Calculated properties

According to HSE06 on r2SCAN geometries, an O atom (bonded to 2 In and 2 Ga; 2.84 Å from the defect) at an O vacancy holding one H (charge -1; as H on metal; the missing O was bonded to 3 In; nearest metals In at 1.9 Å, In at 1.9 Å, In at 2.0 Å, Zn at 2.9 Å and Ga at 3.5 Å) in a-InGaZnO$_{4}$ obtained at a quenching rate of 3 K ps⁻¹ (remark: such values missed their lab check; a learned potential made the glass; metals trap two of the electrons, and in HSE06 such forms are almost never as stable as charge +1; includes a lasting rearrangement of the glass) has a C_Q(¹⁷O) of -3.91 MHz.